Computed values

When a single Ni adatom on Ni(100) is calculated with RPBE, the shortest distance to an Ni atom at the transition state of the lowest-barrier hop is 2.24 Å, the height h at the TS of the most favorable hop, above the top atom of the clean surface is 1.75 Å, the net Bader charge at the saddle point of the lowest-energy hopping path is 0.05 e and the unsigned Hirshfeld spin moment of the adatom in the transition state for the easiest hop is 0.92 Bohr magnetons.